Calculated properties

gaseous MoClBr3 (name: tribromochloromolybdenum) was studied in G0W0@ωB97X-D3(BJ)//ωB97X-D3(BJ) (remark: not checked against measurements), where its negative of the energy of occupied level 13 relative to vacuum, counted from the highest, degenerate levels grouped equals 25.2 eV.
Within LAK ΔSCF on r²SCAN geometries, an In atom (with a share of the trapped electrons; neighbours O at 2.13, 2.14 and 2.16 Å; nearest metal Zn at 2.72 Å; 1.57 Å from the defect) at an O vacancy with one H 2.5 Å away (charge -1; as H on metal; the missing O was bonded to 1 In and 3 Zn; the metals nearest to the vacant site are In at 1.6 Å, Zn at 1.8 Å, Zn at 1.8 Å, Zn at 2.1 Å and In at 3.4 Å) in amorphous In-Zn oxide (In:Zn = 1:2) (remark: not checked against measurements; a learned potential made the glass; it may ionize in a larger cell; metals trap two of the electrons, and in HSE06 such forms are almost never as stable as charge +1; without the cell's charged background, about 0.2 eV higher per unit of positive charge) is found to have an In 3d core-level shift (CLS) from the mean In binding energy in the pristine film of -0.26 eV.
Within DFT (PBEsol), the band of the bend of OH bonded to Si (mixed with the Si-O stretch of OH bonded to Si; motion of the slab's own bonds; the higher in wavenumber of 2 such; 2 modes per cell) at the reacting site before the step O-SiMe3* + Sn(NMe2)4 → O-Sn(NMe2)3* + SiMe3(NMe2) (earlier: SiMe3(NMe2) binds at O-H and loses NMe2 as HNMe2) on α-cristobalite SiO2(101) slab bearing 4.9 single silanols (≡Si-OH) per square nanometer of surface (1.6 nm² cell) (remark: such values missed their lab check in r2SCAN+rVV10) is found to have an intensity-weighted centroid of the harmonic frequencies of 971 1/cm.
Within r²SCAN+rVV10, a single Mo adatom at a B step (with a triangular microfacet) of fcc Co(111) (remark: this method missed its lab check on metal adatoms; the adatom is metastable, as it's lower once it enters or rearranges the surface; functionals disagree on its spin) is found to have an adatom adsorption energy at the lower step edge, referenced to the isolated atom (negative if bound) of -4.158 eV.
Within DD-RSH-CAM, Be on Pb's site in galena (PbS) (Fm-3m) is found to have a distance between Be and its nearest neighbor S in the 0 charge state of 2.03 Å and an off-center displacement of Be (charge state 0) of 1.26 Å.
rhodium at the coincidence-lattice interface between the (001) faces of Mo and TiN (one solute atom per 0.79 nm², matched at 8:9 surface cells, rotated by 45°, TiN strained by -0.7% and -0.7%) was studied in RPBE (remark: the same calculation in r2SCAN missed its lab check; an idealized interface, with no sites tried inside the TiN), where its Rice-Wang embrittlement energy per solute atom, signed negative for embrittlers and positive for cohesion enhancers, solute ending up on the Mo fracture surface equals 0.81 eV.
Within rev-vdW-DF2//r²SCAN+rVV10, the reaction Sc(hfac)3* + 3 H* (on O) → Sc vacancy holding 3 H + Sc(hfac)3(g) at a top Sc atom (originally bonded to 5 O) on clean Sc2O3(111) surface of the bixbyite phase (1.67 nm² cell) (remark: not checked against measurements; a state may be metastable; crowded by its periodic images; the last uptake includes an O atom's return to its site) is found to have an E_des of the etch product of 4.02 eV.
gaseous BaI (name: barium monoiodide) was studied in binary-encounter-Bethe (BEB) theory on G0W0 levels//ωB97X-D3(BJ) (remark: not checked against measurements; too low, as an outer core shell is left out), where its electron-impact ionization rate constant (Maxwellian EEDF, T_e = 2 eV) equals 6.2e-15 m³/s, its electron-impact ionization rate constant (Maxwellian EEDF, T_e = 3 eV) equals 2.1e-14 m³/s, its electron-impact ionization rate constant (Maxwellian EEDF, T_e = 5 eV) equals 6.5e-14 m³/s and its electron-impact ionization rate constant (Maxwellian EEDF, T_e = 10 eV) equals 1.8e-13 m³/s.
Cr_B in c-BN (charge -2, spin 5/2, about Td symmetry, nucleus: B with 4 N at 1.55 to 1.57 Å, 4.41 Å from the atom with the most spin, mean of 12 alike) was studied in PBEsol on HSE06 geometries, where its isotropic component of the boron-11 hyperfine interaction equals 0.16 MHz, its dipolar hyperfine coupling T of ¹¹B (A∥ = a_iso + 2T) equals 0.22 MHz, its nuclear quadrupole coupling constant of ¹¹B equals -0.20 MHz and its integrated spin magnetization in the atom's Voronoi volume equals 0.008 electrons.
Within r²SCAN+rVV10, an F atom (bonded to C, and to W of the surface; one of 3 alike) of intact adsorbed hexafluorobutadiene on bare (110)-oriented tungsten surface (coverage 0.88 per nm²) (remark: at best metastable, as a reacted form is lower) is found to have a length of the F–C bond of 1.51 Å, a F–W(surf) bond length of 2.24 Å and a vertical position with respect to the top non-H surface atom prior to adsorption of 2.2 Å.
Within r²SCAN molecular dynamics, the recoil ejection of SiH from the surface of initially clean Si(100)-p(2×2) (asymmetric dimers) with 0.8 HBr/nm² added (kick along the outward normal to the group SiH as a whole, which has 3 Si-Si bonds to the surface and whose Si lies 2.02 Å below the highest atom, 1.18 nm² cell at 0 K, one trajectory after a recoil of 8.174 eV) is found to have a normal kinetic energy of SiH at 100.93 fs of 0.57 eV, a normal kinetic energy of SiH at 127.48 fs of 0.41 eV, a normal kinetic energy of SiH at 161.19 fs of 0.37 eV, a normal kinetic energy of SiH at 198.42 fs of 0.17 eV and a normal kinetic energy of SiH at 260.73 fs of 0.07 eV.
Vacancy-mediated migration of scandium in hexagonal C1 W1 (P-6m2) (on W's site, paired with a vacancy of W, rich limits set by the pure elements or spontaneous vacancies, ignoring other compounds) was studied in RPBE on r²SCAN geometries (remark: the same calculation in r2SCAN missed its lab check; may not be converged with the cell's size; diffusion in real samples may be far faster), where its Q with thermal equilibrium vacancies (W-rich limit) equals 9.12 eV and its Q with thermal equilibrium vacancies (C-rich limit) equals 8.71 eV.